Calculated properties

DFT-r2SCAN run on BaGe(AsO4)2 [C2/m] finished: total magnetic moment per atom = 0.00 Bohr magnetons per atom
r²SCAN+rVV10 run on KAg2SbS4 [P3221] finished: total magnetic moment per atom = 0.00 Bohr magnetons per atom
r²SCAN+rVV10 run on Ag2ZnSnTe4 [I-42m] finished: total magnetic moment per atom = 0.00 Bohr magnetons per atom
DFT-HSE06 run on Y(SeO3)F [P21/c] finished: total magnetic moment per atom = 0.00 Bohr magnetons per atom
DFT-HSE06 run on CuGeSiP3 [Cm] finished: total magnetic moment per atom = 0.00 Bohr magnetons per atom
DFT-r2SCAN run on B24 Nb1 Ru15 [P3m1] finished: total magnetic moment per atom = 0.00 Bohr magnetons per atom
r²SCAN+rVV10 run on ordered Sb2Te1.5S1.5 [Pmc21] finished: total magnetic moment per atom = 0.00 Bohr magnetons per atom
r²SCAN0 run on zinc fluorotitanate [R-3] finished: total magnetic moment per atom = 0.00 Bohr magnetons per atom
DFT-r2SCAN run on fluorite-type PtGa2 [Fm-3m] finished: total magnetic moment per atom = 0.00 Bohr magnetons per atom
DFT-r2SCAN run on anti-Ruddlesden–Popper Ca4As2O finished: total magnetic moment per atom = 0.00 Bohr magnetons per atom
DFT-HSE06 run on Hg2ZnS3 [Cmc21] finished: total magnetic moment per atom = 0.00 Bohr magnetons per atom
r²SCAN+U run on Ca1 Na2 O12 V4 [P4/nbm] finished: total magnetic moment per atom = 0.00 Bohr magnetons per atom
r²SCAN+rVV10 run on PuPS4 [P-1] (remark: the magnetic order is undecided) finished: total magnetic moment per atom = 0.83 Bohr magnetons per atom
DFT-r2SCAN run on ordered CuInTe0.5S1.5 [C2] finished: total magnetic moment per atom = 0.00 Bohr magnetons per atom
DFT-r2SCAN run on Mn1 O32 Se8 Te7 [P1] (remark: the magnetic order is undecided) finished: total magnetic moment per atom = 0.06 Bohr magnetons per atom
DFT-r2SCAN run on potassium calcium triiodide [Cmcm] finished: total magnetic moment per atom = 0.00 Bohr magnetons per atom